First-principles data

[vdW-DF2] NbCl5 on clean Ir(111), adsorbed as the whole molecule, 0.98 per square nanometre: shortest bond length between an Nb atom of the adsorbate and an Ir atom of the surface = 2.49 Å